Computed values

We ran r2SCAN on a free-standing 2D crystal of TaSnS3Se (remark: doubtful) and found that its work function φ is 5.4 eV.

We ran PBE on a free-standing 2D crystal of TaWS2Se2 (remark: doubtful) and found that its work function φ is 5.7 eV.

We ran LDA on a sheet of HfZrSn2Se8 and found that its work function φ is 6.0 eV.

We ran PBEsol on a free-standing 2D crystal of Pt3Se4Te2 (remark: doubtful) and found that its work function φ is 4.8 eV.

We ran MS2 on a free-standing 2D crystal of Cl and found that its work function φ is 6.3 eV.

When a free-standing 2D crystal of WTe2 (+0.8% in-plane biaxial strain) is calculated with PBEsol, the work function φ is 4.5 eV.

When a sheet of SnCdTe2 is calculated with PBE (remark: doubtful), the work function φ is 4.2 eV.

We ran PBE on a free-standing 2D crystal of NbSSe (remark: doubtful) and found that its work function φ is 5.9 eV.

When a sheet of WS2 (+3% biaxial strain in its plane) is calculated with rev-vdW-DF2, the work function φ is 5.9 eV.

We ran PBEsol on a free-standing 2D crystal of C (in-plane uniaxial ε = +4.8%, ⊥ shortest lattice translation, other dimensions kept constant) (remark: doubtful) and found that its work function φ is 4.5 eV.

When a free-standing 2D crystal of GeGa2Te4 is calculated with PBEsol (remark: doubtful), the work function φ is 4.8 eV.

We ran revPBE on a free-standing 2D crystal of ordered Mo0.75W0.25S2 (remark: doubtful) and found that its work function φ is 5.7 eV.

When a sheet of InSbTe3 is calculated with PBEsol (remark: doubtful), the work function φ is 5.2 eV.

We ran PBE on a sheet of SbVSe4 (+0.8% uniaxial strain in its plane, at right angles to a shortest lattice vector) and found that its work function φ is 5.3 eV.

We ran PBE on a free-standing 2D crystal of ZnIn2S4 (-2.4% in-plane biaxial strain) (remark: doubtful) and found that its work function φ is 4.1 eV.

When a free-standing 2D crystal of LaZrBr2 (+2.4% in-plane biaxial strain) is calculated with r2SCAN (remark: doubtful), the work function φ is 4.3 eV.

When a free-standing 2D crystal of Fe2BiCl is calculated with PBEsol (remark: doubtful), the work function φ is 4.4 eV.

When a sheet of HfNbS4 (+2.4% uniaxial strain along a shortest lattice vector) is calculated with PBE, the work function φ is 5.4 eV.

We ran vdW-DF-C09 on a free-standing 2D crystal of VOCl (+2% in-plane biaxial strain) and found that its work function φ is 5.4 eV.

We ran LDA on a sheet of TiSSe and found that its work function φ is 5.7 eV.

When a free-standing 2D crystal of SnTiSe4 is calculated with LDA, the work function φ is 5.8 eV.

We ran WC on a free-standing 2D crystal of ZrTe5 and found that its work function φ is 4.4 eV.

When a sheet of HfVS4 (+2% biaxial strain in its plane) is calculated with MS2, the work function φ is 6.2 eV.

When a sheet of HfZrAs2Br2 is calculated with MS2, the work function φ is 5.0 eV.